DFT results

LDA run on cubic FePtNi6 (Fm-3m, No. 225) finished: density of states within about 0.2 eV of the Fermi level = 1.170 states/eV per atom, spin polarisation near the Fermi level = -66.08 %, largest spin moment on one atom = 2.866 μB
r²SCAN+rVV10 run on MnVS2Se2 (P-6m2) (remark: not the ground state) finished: density of states within about 0.2 eV of the Fermi level = 0.324 states/eV per atom, spin polarisation near the Fermi level = -49.26 %, largest spin moment on one atom = 2.623 μB
RPBE run on KLaNbTiO6 (F-43m) finished: density of states within about 0.2 eV of the Fermi level = 0.218 states/eV per atom
rSCAN run on rhombohedral Ru2N (R-3m, No. 166), [0001], [1-100] shear strain component = +1.8% finished: density of states within about 0.2 eV of the Fermi level = 1.046 states/eV per atom, mean Fermi velocity = 4.360 10⁵ m/s, energy relative to the unstrained cell = 0.561 meV/atom, shear stress = 0.878 GPa
rSCAN run on YCuCoP2 (I-4m2), -4.5% uniaxial strain along [001] finished: density of states within about 0.2 eV of the Fermi level = 0.340 states/eV per atom
r2SCAN run on monoclinic Ag3CuPd2Sn2 (Pm, No. 6) finished: density of states within about 0.2 eV of the Fermi level = 0.342 states/eV per atom
PBEsol run on monoclinic Ti3VO6 (Pm, No. 6), under uniaxial strain of -1% in the [010] direction finished: density of states within about 0.2 eV of the Fermi level = 0.455 states/eV per atom, largest spin moment on one atom = 0.189 μB, energy relative to the unstrained cell = 1.044 meV/atom, uniaxial stress, positive in tension = -2.819 GPa, spin polarisation near the Fermi level = 4.94 %
PBE run on NiMn (P-6m2) (remark: not the ground state; doubtful) finished: density of states within about 0.2 eV of the Fermi level = 1.492 states/eV per atom, mean Fermi velocity = 2.690 10⁵ m/s